HSE06 gives MnSe₂ [Fd3̄m, cubic] a largest spin moment on one atom of 3.608 μB. Experimentally, MnSe2 (cubic, Pa-3) has an ordered moment of 5 μB (for Mn, 4.2 K).
MACE-MPA-0 (machine-learned potential) gives ordered RuGe₀.₅Si₀.₅ [Pmn2₁, orthorhombic] (biaxial ε∥ = -0.5%, (001) plane) an energy relative to the unstrained cell of 0.742 meV/atom and a mean in-plane stress, positive in tension of -1.648 GPa.